DFT results

r²SCAN predicts that the hcp Ru(0001) / melt-quenched TaN (thickness ≈ 20 Å) / hcp Ru(0001) trilayer (lowest-energy of 3 small samples, layers listed bottom to top, close-packed rows parallel) (remark: a learned potential made the glass) has a σ_Bader(Ru, bottom) of -3.4 e/nm², a total Bader net charge of the TaN divided by cross-sectional area of 5.5 e/nm² and a net charge per unit area of the top Ru from Bader analysis of -2.1 e/nm².